Calculated properties

SnPt3S8 in P-3m1 | LDA (VWN) (remark: doubtful: it includes the strain energy of another functional's geometry) | mixing energy relative to SnS2 and PtS2 in the P-3m1 structure: -11.12 meV/atom